Calculated properties

A Ga atom (bonded to 3 C, and to O of the surface) of intact adsorbed GaEt3 on amorphous Al2O3 with 7.2 F per nm² (coverage 0.90 per nm²) was studied in HSE06 ΔSCF on r2SCAN+rVV10 geometries (remark: its lab check passed, but had no case like this; one small patch, and a learned potential made the glass; the surface is metastable, as it has a lower form; its calibration, in a metal, may not carry over; a bond of the surface opens), where its Ga 2p3/2 BE (vs. E_vac of the adsorbate-free surface, one-point calibration to experiment) equals 1123.94 eV.

P on Si's site with added H near the interface of nitrided SiO2 on the polar faces of 4H-SiC (d = 0.7 Å into 4H-SiC, interface 1, 4H-SiC (0001) (Si face)/nitrided SiO2) was studied in DFT-r2SCAN (remark: one site in one model; its depth differs with its charge; not checked against measurements), where its E_bind of H (isolated-atom reference, positive = stable against loss of the atom), same charge +1 with and without the atom equals 1.42 eV.

Within RPBE at r2SCAN's lattice, the (Ga_Hf + C_O) complex in ordered Hf0.5Zr0.5O2 (space group Pc, monoclinic) (polar orthorhombic phase, Hf and Zr in alternate (001) planes, charge +3, at a 3-fold site of O, C1 symmetry, local vibrational mode: the 3rd highest of 4) (remark: its lab check passed, but had no case like this; the structure may be metastable in r2SCAN) is found to have a harmonic frequency of 872 1/cm.

the bimolecular oxidative-addition reaction between Ir(CH2CHCH2)(CO)3(g) and H2(g) producing IrH2(CH2CHCH2)(CO)3(g) was studied in PBE0-D3(BJ) on a saddle from the learned potential OrbMol-v2 (remark: not checked against measurements; DFT didn't confirm this saddle), where its transition-state energy without ZPE or thermal corrections vs. the free reactants (singlet route, step 1 of 2) equals 60.9 kJ/mol and its transition-state energy without ZPE or thermal corrections vs. the free reactants (singlet route, step 2 of 2) equals 50.9 kJ/mol.